We ran HSE03 on the (100) surface of AsGa₃Sb₂ in I4̄m2 (thickness t = 4.2 Å) and found that its electron affinity is 3.83 eV.